First-principles data

CoPd2Ni in #187 was studied in DFT (PBEsol), where its magnetic moment per atom equals 0.83 Bohr magnetons per atom.

GaAlN2 in #8 was studied in PET-OMAD-S (machine-learned potential), where its G_Hill equals 106.8 GPa, its modulus of elasticity (Hill average) equals 269.7 GPa, its polycrystalline Poisson's ratio ν (Hill average) equals 0.263, its empirical Vickers hardness estimate equals 16.13 GPa, its polycrystalline longitudinal sound velocity equals 8.367 km s⁻¹ and its shear sound speed (polycrystalline) equals 4.747 km s⁻¹.

Within DFT (PBE), Cd substituting for Li in Li2MnCoAs2 in P-4m2 (1 in 8) (remark: doubtful) is found to have a DOS near EF (about ±0.4 eV) of 0.586 states/eV per atom, a spin polarization near the Fermi level of 0.39 %, a M_tot per cell of 6.33 μ_B and a maximum local spin moment of 2.520 μ_B.

Within revPBE, BiAu3 in #59 is found to have a calculated band gap of 0.00 eV.

AlY2LaO6 in #36 was studied in SevenNet-0 (machine-learned potential), where its G_Hill equals 51.31 GPa, its modulus of elasticity (Hill average) equals 134.9 GPa, its Γ-point frequency of the computational cell's topmost phonon branch equals 706.8 1/cm, its ΔH_mix relative to La3AlO6 (Cmc21) and Y3AlO6 (Cmc21) equals 8.208 meV/atom, its polycrystalline Poisson's ratio ν (Hill average) equals 0.314 and its polycrystalline longitudinal sound velocity equals 6.060 km s⁻¹.

The (110) surface of zinc-blende BeS in F-43m (10.3 Å film) was studied in DFT (PBE), where its calculated minimum direct energy gap equals 3.500 eV.

AlBN2(11-20) in #156 (8.6 Å film) was studied in WC, where its E_vac − E_CBM equals 2.42 eV.

Within DFT (PBE), ferroelectric NbLiO3 in #161 is found to have an a-axis lattice constant of 5.185 angstrom, a unit-cell parameter c of 14.00 angstrom, a ρ_calc of 4.518 g/cm3, a mean NN distance of 1.924 angstrom and an average distance from Nb to its 6 nearest neighbors of 2.020 angstrom. In the lab, it shows a = 5.148, c = 13.863 Å (hexagonal axes) and a density of 4.64 g/cm³ (298 K).

Within HSEsol, YLaO3 in #164 is found to have a calculated widest band gap in the vicinity of the Fermi level of 5.071 eV and a calculated HOMO-LUMO gap of 5.071 eV.

Within DFT (PBEsol), PdCoSi2(100) in #4 (4.6 Å film) is found to have a γ_surf of 1.21 J/m^2.

Within DFT (PBEsol), the neutral v_Si defect (site 4 of 4) in SnGe7Si4 in #156 (36-atom cell) is found to have an average outward movement of the atoms coordinating the defect site of -0.397 angstrom and a maximum change in position of a host atom of 0.826 angstrom.

The I_Te defect in NiAs-type CrTe in #194 (8.33% I) was studied in DFT-LDA, where its DOS near EF (about ±0.4 eV) equals 0.677 states/eV per atom, its spin polarization near the Fermi level equals 33.86 %, its M_tot per cell equals 42.96 μ_B and its maximum local spin moment equals 3.459 μ_B.